Calculated properties

We ran ωB97M-V/SMD//B3LYP-D4 with no outer waters on the aqueous [GeF₄]²⁻ ion (four-coordinate seesaw, total spin 0) and found that its lowest Ge–F Wiberg bond index is 0.37 and its max. WBI(Ge–F) is 0.54.
We ran transition-state theory on r2SCAN+rVV10 (no better than guessing on published processes) on the initial uptake of AsH3 with no inhibitor on H/Si(100)-(2×1) (1 H per dimer atom) vs a-SiO₂ (OH density 4.1 nm⁻²) (precursor partial pressure 10 Pa) (remark: this method missed its lab check on sticking probabilities; first steps on ideal surfaces, not a film's selectivity; one patch of a glass that a learned potential made; the limits are for a further step that takes 1 s or no time; the slab has a lower form; this approach missed its lab check on selectivity) and found that its lower bound on log10 of the ratio of the uptake rate on H-terminated Si to that on SiO₂ at 400 °C is 1.4, its lower bound on log10 of the ratio of the uptake rate on H-terminated Si to that on SiO₂ at 500 °C is 1.1, its lower bound on log10 of the ratio of the uptake rate on H-terminated Si to that on SiO₂ at 600 °C is 0.2, its upper limit of the log10 uptake rate ratio, H-terminated Si vs. SiO₂, at 400 °C is 5.3, its upper limit of the log10 uptake rate ratio, H-terminated Si vs. SiO₂, at 500 °C is 4.5 and its upper limit of the log10 uptake rate ratio, H-terminated Si vs. SiO₂, at 600 °C is 3.3.
When the gas-phase reaction P(NH2)3 → P(NH2)2 + NH2 is calculated with a collision-limit estimate on CCSD(T)//PBE0-D3(BJ) (remark: not checked against measurements), the log₁₀ of the upper-bound high-pressure-limit rate coefficient in s⁻¹ at 200 °C is -18.8, the log₁₀ of the upper-bound high-pressure-limit rate coefficient in s⁻¹ at 300 °C is -12.3 and the log₁₀ of the upper-bound high-pressure-limit rate coefficient in s⁻¹ at 400 °C is -7.7.
We ran ωB97M-V//ωB97X-D3(BJ) on the reaction OsO₄(g) + e⁻ → OsO₃(g) + O⁻(g) (remark: not checked against measurements; unsure, as CCSD(T) disagrees) and found that its Eth (thermochemical, 0 K) is 2.60 eV.